Computed values

amorphous In-Ga-Zn oxide (In:Ga:Zn = 1:1:2), O atom (bonded to 1 Ga and 3 Zn; 3.88 Å from the defect) at an O vacancy (charge 0; the missing O was bonded to 1 Ga and 3 Zn; nearest metals Ga at 1.4 Å, Zn at 1.7 Å, Zn at 2.0 Å, Zn at 2.2 Å and In at 2.9 Å) by r2SCAN (remark: not checked against measurements; a learned potential made the glass; with the core hole its sign may differ) => initial-state O 1s binding energy relative to the average for oxygen in the defect-free film 0.43 eV, change in the atom's initial-state O 1s binding energy on introducing the defect 0.10 eV
wurtzite ZnO [P63mc], Ga on Zn's site, charge +1, no free-carrier scattering, averaged over directions by PBEsol (partly with r²SCAN force constants) + T-matrix and Boltzmann transport (remark: the same calculation in r2SCAN missed its lab check on dopants that give free carriers; the defect's scattering is probably a little low) => phonon thermal conductivity at room temperature and a defect density of 1 × 10¹⁷ cm⁻³ 46.4 W/(m·K), 300 K lattice thermal conductivity at a defect density of 1E18 cm-3 46.3 W/(m·K), lattice thermal conductivity κl (300 K, 1e19 defects/cm³) 46.0 W/(m·K), κL at room temperature with 1 × 10²⁰ defects/cm³ 42.7 W/(m·K), 300 K lattice thermal conductivity at a defect density of 1E21 cm-3 28.2 W/(m·K)
low-cristobalite SiO2(101) with 4.9 single silanol groups per square nanometre, reaction O-Hf(C5H5)(NMe2)2* → O-HfH(C5H5)(NMe2)* + MeN=CH2 (β-hydride elimination; following O-H* + HfCp(NMe2)3 → O-Hf(C5H5)(NMe2)2* + HNMe2; the grafted Hf is bonded to one O of the surface), in-plane supercell area 1.63 nm² by transition-state theory on HSE06-D3(BJ)//r²SCAN+rVV10 (remark: not checked against measurements; a lower path may exist; the products lie above the transition state) => log10 of k in 1/s for the activated step at a temperature of 100 °C -14.9, log10 of k in 1/s for the activated step at a temperature of 200 °C -9.0, log10 of k in 1/s for the activated step at a temperature of 300 °C -5.2, log10 of k in 1/s for the activated step at a temperature of 400 °C -2.5
Si(110) slab with one H adsorbed on each Si atom of the top layer, reaction aniline → NHPh* + H* (by N-H scission, opening one of the surface's Si-Si bonds), in-plane cell area 1.25 nm² by HSE06-D3(BJ)//r²SCAN+rVV10 (remark: not checked against measurements) => reaction energy before product desorption, relative to the separated reactants -0.05 eV
polar orthorhombic (Pca21) ZrO2 with Si on 6.25% of the cation sites, with the dopants filling adjacent cation planes in turn, normal to the polar phase's c axis, stress-free, Zr30Si2O64 cell, uniform polarization reversal through the tetragonal structure by r²SCAN+rVV10 (remark: this method missed its lab check; the path passes a structure below both polar states; real films switch at far lower fields) => ideal coercive field from the steepest point of the switching energy profile, forward 30.4 MV/cm, intrinsic switching field from the maximum slope of the energy path, backward 16.7 MV/cm
Al [Fm-3m], (221) surface, unreconstructed (111) vicinal by LDA on rescaled PBEsol geometries (remark: not checked against measurements) => surface formation energy 1.12 J/m^2 [expt.: Al (Fm-3m): mean surface energy 1.14 J/m² (at 23-32% of melting temperature, possibly oxidized surface, void annealing)]
bare GaAs(110), S atom (bonded to H and C, and to Ga of the surface) of intact adsorbed EtSH, coverage 0.74 per nm² by PBEsol ΔSCF on r²SCAN+rVV10 geometries (remark: not checked against measurements) => S 2p3/2 binding energy shift vs. S bound to H and C in gaseous EtSH -0.72 eV
amorphous In-Zn oxide (In:Zn = 1:2), O atom (neighbours Zn at 1.93 Å (which has 3 O), Zn at 2.02 Å (4 O), In at 2.17 Å (6 O), In at 2.31 Å (6 O); 2.81 Å from the defect) at an O vacancy (charge +1; the missing O was bonded to 4 Zn; nearest metals Zn at 1.9 Å, Zn at 1.9 Å, Zn at 2.0 Å, Zn at 2.4 Å and Zn at 3.4 Å) by LAK on r²SCAN geometries (remark: not checked against measurements; a learned potential made the glass; it may ionize in a larger cell; this form is never the stable one in HSE06) => isotropic hyperfine interaction constant of the ¹⁷O nucleus -43.4 MHz, smallest-magnitude principal value of the ¹⁷O hyperfine tensor -36.0 MHz, oxygen-17 principal hyperfine parameter A of intermediate magnitude -36.3 MHz, largest-magnitude ¹⁷O A-tensor principal component -58.0 MHz